First-principles data

Cu3Au(111) deposited on YVO4(110) by r²SCAN+rVV10 with HSE06 band edges → φ_Bn 0.36 eV
interstitial nickel at an abrupt SiO2/Si(001) interface, 0.42×10¹⁴ atoms/cm² by r2SCAN meta-GGA (remark: an idealized interface; this method failed its lab check) → E(impurity at interface) − E(impurity in bulk Si) -0.08 eV, electron potential energy step due to the dopant, SiO2 side minus Si side -0.01 eV
Sb(0001) deposited on corundum-structured In2O3(11−20) by r²SCAN+rVV10 → metal–substrate distance 2.06 Å
β-Ga2O3/β-Al0.5In0.25Ga1.25O3 on β-Al0.5Ga1.5O3(001) by a dielectric-dependent hybrid with spin–orbit coupling (remark: this method failed a lab check: barrier for holes) → VBO (β-Ga2O3 relative to β-Al0.5In0.25Ga1.25O3) -0.065 eV
amorphous Be0.6Ga0.4O1.2–4H-SiC interface by dielectric-dependent PBE0 (remark: a learned potential made the glass) → computed electronic band gap of the insulating layer 6.283 eV
amorphous Zr0.8Al0.2O1.16N0.5 on GaN by dielectric-dependent PBE0 (remark: a learned potential made the glass) → computed electronic band gap of the insulating layer 4.027 eV
Mo(110) on BN(0001) (layered boron nitride structure) by r²SCAN+rVV10 with HSE06 band edges → φ_Bn 2.82 eV
IrTe2/ZnS(001) by r2SCAN meta-GGA → interfacial energy 1.01 J/m^2
BaTe(100)/trigonal GeO2(10-11) interface by r²SCAN+rVV10 with HSE06 band edges → VBO (BaTe relative to GeO2) 3.53 eV, CBO (BaTe relative to GeO2) 0.14 eV
WSi2(101)/LiTaO3(11-20) stack by r²SCAN+rVV10 → shortest film–substrate distance 1.68 Å, interfacial dipole energy 1.09 eV
BiInO3(100)/BaSrTi2O6(100) [perovskite (110)] stack by r²SCAN+rVV10 → work per unit area to separate the interface into two free surfaces 2.24 J/m^2, shortest film–substrate distance 1.94 Å, interfacial dipole energy -0.01 eV
CdSnP2(100)/BeTe(100) interface, coincidence cell 2 by r²SCAN+rVV10 with dielectric-dependent hybrid r²SCAN band edges (remark: not checked against measurements) → VBO (CdSnP2 relative to BeTe) -0.37 eV, CBO (CdSnP2 relative to BeTe) -1.81 eV